PET-OMAD predicts that CuAlO2 in R-3m, no. 166 has a MLIP-predicted thermal pressure coefficient αK_T at 300 K of 3.51 MPa/K.